a single Mo adatom on Pt(111) under 1.5% of biaxial compression
functional: r2SCAN+rVV10
remark: not checked against measurements; the program warned about an electronic state
hopping diffusion barrier in the easiest direction: 0.202 eV